the SrO2(110) surface [Immm] (9.1 Å thick) was studied in DFT-PBEsol, where its γ_surf equals 0.46 J/m².
the Sc2Ag2SnS6(010) surface [C2/m] (16.7 Å thick) was studied in DFT-PBEsol, where its γ_surf equals 0.87 J/m².
Within SOGGA, the Cs2TlCl5(100) surface [I4mm] (19.3 Å thick) (remark: doubtful: it includes the strain energy of another functional's geometry) is found to have a γ_surf of 0.09 J/m².
Within DFT (LDA), the (100) surface of Ag4TeO5 [I4/m] (12.4 Å film) (remark: doubtful: it includes the strain energy of another functional's geometry) is found to have a γ_surf of 1.15 J/m².
Within DFT-PBEsol, the ZrCo2Ni4(101) surface [I4/mmm] (7.3 Å thick) is found to have a γ_surf of 2.61 J/m².
Within SevenNet-l3i5 (machine-learned potential), the KCuFCl2(100) surface [I4/mcm] (3.5 Å thick) is found to have a γ_surf of 0.13 J/m².
Within hybrid DFT (HSE06), the V2RhC(11-20) surface [P63/mmc] (4.2 Å thick) (remark: doubtful: it includes the strain energy of another functional's geometry) is found to have a γ_surf of 2.86 J/m².
The (001) surface of Mn [Cmcm] (13.1 Å film) was studied in DFT-PBEsol (remark: doubtful), where its γ_surf equals 3.46 J/m².
Within DFT-PBEsol, the AuCu2SiS4(100) surface [I-42m] (10.7 Å thick) is found to have a γ_surf of 0.54 J/m².
the Fe2Pd8Al(100) surface [C2/m] (6.6 Å thick) was studied in EAM (force field), where its γ_surf equals 1.85 J/m².
Within r2SCAN+D3(BJ), the (001) surface of Mo3Zn2N [P4132] (6.7 Å film) is found to have a γ_surf of 3.01 J/m².
the TiIrPdCu(110) surface [F-43m] (8.5 Å thick) was studied in HSE12s (remark: doubtful: it includes the strain energy of another functional's geometry), where its γ_surf equals 2.06 J/m².
The (110) surface of Pt5Au4 [I4/mmm] (12.0 Å film) was studied in hybrid DFT (HSE06) (remark: doubtful: it includes the strain energy of another functional's geometry), where its γ_surf equals 1.38 J/m².
Within MACE-MPA-0 (machine-learned potential), the MgPtIn4(100) surface [I4/mcm] (10.3 Å thick) is found to have a γ_surf of 0.53 J/m².
Within SG4, the AgCd2AlO4(100) surface [I-42m] (12.6 Å thick) (remark: doubtful: it includes the strain energy of another functional's geometry) is found to have a γ_surf of 1.14 J/m².
Within PET-OMat-S (machine-learned potential), the SrPdSi(001) surface [P213] (13.0 Å thick) is found to have a γ_surf of 0.85 J/m².
Within DFT (r2SCAN), the Cs2NbCl4I2(100) surface [I4/mmm] (3.9 Å thick) is found to have a γ_surf of 0.12 J/m².
the LaIr2In2(100) surface [I4/mmm] (8.6 Å thick) was studied in vdW-DF-cx (remark: doubtful: it includes the strain energy of another functional's geometry), where its γ_surf equals 1.42 J/m².
Within mBEEF, the TaRh6Pt5(010) surface [Cmmm] (11.6 Å thick) (remark: doubtful: it includes the strain energy of another functional's geometry) is found to have a γ_surf of 2.05 J/m².
The (110) surface of Y2ZnIn [P4/mmm] (7.6 Å film) was studied in DFT-PBEsol, where its γ_surf equals 1.13 J/m².
the Cd2HgS2Te(100) surface [I-4m2] (4.3 Å thick) was studied in r2SCAN+D4, where its γ_surf equals 0.34 J/m².
Within hybrid DFT (HSE06), the (11-20) surface of Zr3NbC2N2 [P-6m2] (4.8 Å film) (remark: doubtful: it includes the strain energy of another functional's geometry) is found to have a γ_surf of 3.04 J/m².
Within PET-OMat-S (machine-learned potential), the MnCo4Ni4(100) surface [I4/mmm] (14.8 Å thick) is found to have a γ_surf of 2.44 J/m².
The (010) surface of InAl2P2Sb [Imm2] (12.4 Å film) was studied in PET-OMat-S (machine-learned potential), where its γ_surf equals 0.57 J/m².
Within r2SCAN+D3(BJ)+SOC, the SrIn2N2(11-20) surface [P63/mmc] (7.0 Å thick) is found to have a γ_surf of 1.31 J/m².
Within PET-OMat-S (machine-learned potential), the (100) surface of Rb5Cl4I [C2/m] (6.8 Å film) is found to have a γ_surf of 0.28 J/m².
the Y4PdAg2Ga(10-10) surface [R-3m] (4.3 Å thick) was studied in HISS (remark: doubtful: it includes the strain energy of another functional's geometry), where its γ_surf equals 1.19 J/m².
the SrGe2(11-20) surface [R-3m] (6.2 Å thick) was studied in DFT-PBEsol, where its γ_surf equals 0.65 J/m².
Within DFT-PBEsol, the Al2BAs3(010) surface [Imm2] (17.1 Å thick) is found to have a γ_surf of 1.03 J/m².
Within PET-OMAD-S (machine-learned potential), the Mg4ZnSn3(110) surface [P4/mmm] (11.3 Å thick) is found to have a γ_surf of 0.59 J/m².
the BaAg2GaSn(100) surface [P4/nmm] (7.1 Å thick) was studied in DFT-PBEsol, where its γ_surf equals 0.75 J/m².
The (001) surface of Mn2VS4 [C2/m] (10.4 Å film) was studied in DFT-PBEsol, where its γ_surf equals 1.49 J/m².